cadmium nitride (R-3c) was studied in PET-OMat-S (machine-learned potential), where its incompressibility equals 92 GPa. Cs3HO4S (P-43m) was studied in PBEsol, where its incompressibility equals 22 GPa. Within HSE06, AgAu3Cr2Ni2 (Fmmm) (lattice fixed to that of Cr2Pd2AgAu3) (remark: doubtful) is found to have an incompressibility of 97 GPa. ordered Ta0.5Nb0.5N (P-3m1) was studied in MACE-MPA-0 (machine-learned potential), where its incompressibility equals 406 GPa. Ag2BaMgO8P2 (P-3) was studied in PBEsol, where its incompressibility equals 98 GPa. Within MACE-MPA-0 (machine-learned potential), LaNi2Pd3 (P6/mmm) is found to have an incompressibility of 119 GPa. Within HSE06, Co2Ga5Sr (Immm) is found to have an incompressibility of 64 GPa. ScB2C (Pmma) was studied in PET-OMat-S (machine-learned potential), where its incompressibility equals 171 GPa. Al5Ti3V4Zr4 (I4mm) was studied in PET-OMat-S (machine-learned potential), where its incompressibility equals 110 GPa. Within PBEsol, Co2Mg3Y4 (P2/m) is found to have an incompressibility of 50 GPa. Within PBEsol, Ag7Ir (Fm-3m) is found to have an incompressibility of 142 GPa. Within r2SCAN, Au2GaNiSc4 (R-3m) is found to have an incompressibility of 108 GPa. Co7Mo (P-6m2) was studied in LDA, where its incompressibility equals 284 GPa. Fe6GaCd (P4/mmm) was studied in HSE06 (remark: doubtful: it relaxed to a cell whose proportions differ from the given one's by over 8%), where its incompressibility equals 125 GPa. Within PET-OMAD-S (machine-learned potential), Al3BPSb3 (R3m) is found to have an incompressibility of 58 GPa. Within SevenNet-0 (machine-learned potential), BiCZr6 (R-3) (lattice fixed to that of Zr6CSb) is found to have an incompressibility of 78 GPa. Within MACE-MPA-0 (machine-learned potential), La3Li2Sn2 (Immm) is found to have an incompressibility of 36 GPa. WTlCl6 (F-43m) was studied in PET-MAD-S 1.6 (machine-learned potential), where its incompressibility equals 12 GPa. CuMo3 (Pm-3n) was studied in PET-OMAD-S (machine-learned potential), where its incompressibility equals 231 GPa. Au2Br4KRb5 (C2/m) was studied in PET-MAD-S 1.6 (machine-learned potential), where its incompressibility equals 12 GPa. Within PBEsol, CoPt4Zn (P4/mmm) is found to have an incompressibility of 247 GPa. Pd2Si (Fm-3m) was studied in PET-OMat-S (machine-learned potential), where its incompressibility equals 157 GPa. Au3Bi (Pmmn) was studied in MACE-MPA-0 (machine-learned potential), where its incompressibility equals 89 GPa. Within MACE-MPA-0 (machine-learned potential), K4RuO4 (C2/m) is found to have an incompressibility of 31 GPa.